Calculated properties

Calculations on a neutral vacant Pd site (13-fold site) in monoclinic Pd₃Ag₂Al (C2/m) (36-atom cell, chemical potentials of the pure elements) with PET-MAD-S 1.6 (machine-learned potential) yield an E_form of 1.4 eV.
Calculations on a neutral vacant In site (site 2 of 2) in rhombohedral YIn₃Te₄ (R3̄m) (32-atom cell, chemical potentials of the pure elements) with DFT (PBEsol) yield an E_form of 0.2 eV.
With r2SCAN meta-GGA, we obtain for a neutral vacant Pt site in tetragonal U₂PtC₂ (I4/mmm) (25-atom cell, chemical potentials of the pure elements) (remark: doubtful) an E_form of 2.8 eV.
With r2SCAN meta-GGA, we obtain for a neutral vacant Ta site in rhombohedral Ti₃TaC₂N₂ (R3̄m) (32-atom cell, chemical potentials of the pure elements) an E_form of 5.4 eV.
With HSE06 hybrid DFT, we obtain for neutral interstitial Cu in cubic AuSnSb (F4̄3m) (24-atom cell, chemical potentials of the pure elements) (remark: doubtful: it includes the strain energy of another functional's geometry) an E_form of 0.8 eV.
Calculations on a neutral vacant Ge site in cubic ThPt₄Ge₁₂ (Im3̄) (34-atom cell, chemical potentials of the pure elements) with r2SCAN meta-GGA yield an E_form of 1.7 eV.
Calculations on a neutral vacant Ir site (4-fold site) in orthorhombic Mo₂Ir₃B₅ (Imm2) (50-atom cell, chemical potentials of the pure elements) with PET-OMat-S (machine-learned potential) yield an E_form of 3.0 eV.
With DFT (PBEsol), we obtain for a neutral vacant Cl site in orthorhombic La₂CN₃Cl (Cmmm) (28-atom cell, chemical potentials of the pure elements) an E_form of 4.3 eV.